| Formula | Symmetry | Case | Method | Calculated minimum vertical band gap [eV] |
|---|---|---|---|---|
| SnHfSi$_2$O$_8$ | Cmm2 | on the lattice of SnGeSi2O8 | RS-DDH | 6.123 |
| Rb$_2$AgRhH$_6$ | P$\bar{3}$m1 | -3% biaxial strain in the (0001) plane | HSE12s | 3.473 |